Calculated properties

Calculations on the (0001) surface of NbNi (R-3m) with r²SCAN yield a surface energy of 2.30 J/m2. Calculations on the (102) surface of CaNi2As2 (I4/mmm) (no spin) with r²SCAN yield a surface energy of 0.81 J/m2. With r²SCAN, we obtain for the Fe₂YSi₂ (1 0 3) surface (I4/mmm, tetragonal) a surface energy of 1.62 J/m2. With r²SCAN, we obtain for the (101) surface of Ag2BeSiSe4 (I-4) a surface energy of 0.36 J/m2.